First-principles data

When substitutional Te on the S site in BeS2Zn (P-4m2) (1 in 16) is calculated with HSE06, the substitution energy is 1.60 eV.
When Hg substituting for Cd (next to 3 S and 1 Te) in MgCd2STe2 (P3m1) (1 in 8) is calculated with MACE-MPA-0 (machine-learned potential), the substitution energy is 0.85 eV.
When Hf2CuGe (P21/m) is calculated with PBEsol, the shortest distance between two atoms is 2.412 Å.
When the CoRhTaZn(100) surface (I-4m2) (8.0 Å film) is calculated with PBEsol, the work function is 4.68 eV.